{"formula": "MgZnSn2O6", "sg": "R3", "xc": "SevenNet-0 (machine-learned potential)", "bulk modulus B [GPa]": 143}
{"formula": "La2RuAlO6", "sg": "P4/mmm", "xc": "SevenNet-l3i5 (machine-learned potential)", "remark": "without LO-TO splitting", "highest optical phonon frequency at Γ [cm⁻¹]": 731}
{"formula": "GeSi2N4", "sg": "Pm", "case": "-2.4% biaxial strain in the (100) plane, other dimensions held", "xc": "PBE+D3(BJ)", "calculated band gap [eV]": 3.95}
{"formula": "SrPbDySbO6", "sg": "F-43m", "xc": "r2SCAN+D3(BJ)", "density of states within about 0.2 eV of the Fermi energy [states/eV per atom]": 0.668, "spin polarisation of the electronic states near the Fermi level [%]": -100, "maximum atom-resolved spin moment [μB]": 4.832}
{"formula": "HfSe2", "case": "sheet", "xc": "BLYP", "electron affinity χ [eV]": 5.15}
{"formula": "NiAl (nickel monoaluminide)", "sg": "R-3m", "xc": "LDA", "calculated band gap [eV]": 0.00, "observed": "NiAl (CsCl structure, Pm-3m): band gap 0 eV (metallic, no gap)"}
{"formula": "Sc2InAlO6", "sg": "R3", "case": "on the lattice of Sc2GaAlO6", "xc": "PBEsol", "remark": "doubtful", "hole effective mass mh* harmonically averaged over directions [mₑ]": 2.540}
{"formula": "Pd3Cd7", "sg": "Im-3m", "xc": "PET-OMat-S (machine-learned potential)", "formation energy per atom [eV/atom]": -0.20}